DFT results

* NaBa4AgC2O10 in I-42m, at 12 GPa: r²SCAN (remark: without LO-TO splitting) maximum zone-center phonon frequency (no LO-TO splitting) 1513 cm⁻¹
* LiTlCl$_2$ in Cmcm, No. 63: HSE06 (remark: without LO-TO splitting) maximum zone-center phonon frequency (no LO-TO splitting) 357 cm⁻¹